First-principles data

PBEsol predicts that Cs₂YbCl₄ (#139) has an E_form of -2.2 eV per atom.